Crystal & Symmetry & Functional & Computed electronic band gap [eV] \\
\hline
triclinic Cd2Pb4O4BrCl3 & No. 1 & vdW-DF3-opt2 & 2.3 \\